- Zr₃AgC (Cmcm): DFT (r2SCAN) volume per atom 18.4 Å3/atom
- SrLa2Ru (R3m): DFT (r2SCAN) volume per atom 38.1 Å3/atom
- MgZrPd₂Al₂ (P3̄m1): DFT (r2SCAN) volume per atom 16.9 Å3/atom
- (S8)3(PBr3) (R3m): r2SCAN+rVV10 volume per atom 26.4 Å3/atom